Calculated properties

At the MACE-MPA-0+D3(BJ) (machine-learned potential) level, Al4 As3 Ga2 P3 (Pm, monoclinic) (-1.5% (001) biaxial strain) shows an energy difference ΔE with respect to the unstrained lattice of 5.486 meV atom⁻¹ and an average in-plane stress (σxx + σyy)/2 (tensile > 0) of -2.773 GPa.